{"formula": "Sn₇Y₃(100) slab", "sg": "Cmmm", "case": "4.4 Å thick film", "xc": "DFT (PBEsol)", "remark": "doubtful", "density of states N(E) averaged over approximately EF ± 0.2 eV [states/eV per atom]": 0.459}
{"formula": "As₂CsRh₂(101) slab", "sg": "I4/mmm", "case": "7.7 Å thick film", "xc": "vdW-DF", "density of states N(E) averaged over approximately EF ± 0.2 eV [states/eV per atom]": 0.742}
{"formula": "Rh₃Ta(0001) slab", "sg": "P6₃/mmc", "case": "6.6 Å thick film", "xc": "DFT (PBEsol)", "surface energy per unit area [J m-2]": 2.68}
{"formula": "PtRu₅(11-20) slab", "sg": "P-6m2", "case": "6.8 Å thick film", "xc": "DFT (LDA)", "work function [eV]": 4.78}
{"formula": "Sr3LaPt8", "sg": "Cm", "case": "neutral C interstitial, 36-atom cell", "xc": "BEEF-vdW", "density of states N(E) averaged over approximately EF ± 0.4 eV [states/eV per atom]": 0.509}
{"formula": "CaRhSi(100) slab", "sg": "P4/nmm", "case": "6.1 Å thick film", "xc": "HISS", "remark": "doubtful: it includes the strain energy of another functional's geometry", "surface energy per unit area [J m-2]": 1.27}
{"formula": "CrN₃Zr₂(001) slab", "sg": "Immm", "case": "9.3 Å thick film", "xc": "DFT (LDA)", "remark": "doubtful: it includes the strain energy of another functional's geometry", "surface energy per unit area [J m-2]": 3.10}
{"formula": "AsCoNi(010) slab", "sg": "Pnma", "case": "3.5 Å thick film", "xc": "DFT (PBEsol)", "calculated band gap Eg [eV]": 0.00}